Simulation summary

- NiO2F (space group P-1): r2SCAN+U+rVV10 bulk modulus 44 GPa
- ZnNiFe₄O₈ (space group R3m, no. 160): r2SCAN+U bulk modulus 191 GPa
- Zr₄PtAu (space group P4/mcc, no. 124): r²SCAN bulk modulus 135 GPa
- Y₃RhIr₂Zn₃ (space group P6̄2m, no. 189): r²SCAN bulk modulus 118 GPa
- Ga(SO₄)F (space group C2/c, no. 15): r²SCAN bulk modulus 80 GPa
- Ca₂LaZn₂Ge₂ (space group R3̄m, no. 166): r2SCAN+rVV10 bulk modulus 46 GPa
- Ca₂Ni₄PtGe₃ (space group P4̄m2, no. 115): r²SCAN bulk modulus 117 GPa
- CrRh₃ (space group P6₃/mmc, no. 194): r²SCAN bulk modulus 233 GPa
- Ca₆RhGa₂ (space group P6̄2m, no. 189): r²SCAN bulk modulus 36 GPa
- DyIr3B2 (space group P6/mmm): r²SCAN bulk modulus 266 GPa
- TbNiGa₄ (space group Cmcm, no. 63): r²SCAN bulk modulus 99 GPa
- YP5 (space group P21/m): r²SCAN bulk modulus 70 GPa
- Bi₂SnS₄ (space group Pnma, no. 62): r2SCAN+rVV10 bulk modulus 37 GPa
- Ba₄Al₃Si₅ (space group P6̄m2, no. 187): r²SCAN bulk modulus 51 GPa
- CaPt₅ (space group P6/mmm, no. 191): r²SCAN bulk modulus 186 GPa
- C₁₂H₂₄Ca₂CoN₆O₂₄ (space group P1̄, no. 2): r2SCAN+U+rVV10 bulk modulus 27 GPa